FePTe4 in C2/m | rev-vdW-DF2 | density of electronic states g(E) within roughly 0.2 eV on either side of the Fermi level: 0.650 states/eV per atom
W2TaN3 in No. 155, keeping the TaV2N3 lattice | DFT-PBEsol | bulk elastic modulus: 611 GPa
CaSnTi2O6 in P4mm | DFT-PBEsol | frequency of the lowest Γ-point optical mode (negative values denote imaginary frequencies): -45.47 cm-1 | average high-frequency dielectric constant: 6.042 | mean long-wavelength refractive index: 2.458 | signed birefringence (n_ε − n_ω): -0.192
AlZnCo2Cu2Ti2 in No. 115 | DFT-PBEsol | ΔH_f: -0.32 eV atom⁻¹
HfV3Ga2C2 in P3m1 | GAM | calculated electronic band gap: 0.00 eV
CrB-type YSi | DFT-HSE06 | average volume per atom: 21.6 A^3/atom
Hg3Zn4Te7 in R3m, -1.5% biaxial strain in the (0001) plane | DFT-r2SCAN | cell length a: 4.390 angstrom | unit cell dimension c: 77.59 angstrom | mass per unit volume: 6.755 g cm⁻³ | mean NN distance: 2.688 angstrom | min. Te–1NN distance: 2.632 angstrom | longest Te bond length in the first coordination shell: 2.808 angstrom
C6H6N2O2Te in No. 2, (001)-plane biaxial strain: +2% | r2SCAN+D3(BJ) | longest O bond length in the first coordination shell: 1.249 angstrom